Within LAK on r2SCAN geometries, a Ga atom (bonded to 4 O; 3.74 Å from the defect) at an O vacancy (charge +2; the missing O was bonded to 3 In and 1 Ga; nearest metals In at 2.2 Å, Ga at 2.2 Å, In at 2.4 Å, In at 2.9 Å and Zn at 3.5 Å) in glassy InGaZnO4 (remark: such values missed their lab check; a learned potential made the glass) is found to have a ⁷¹Ga quadrupole coupling constant (C_Q) of 9.8 MHz.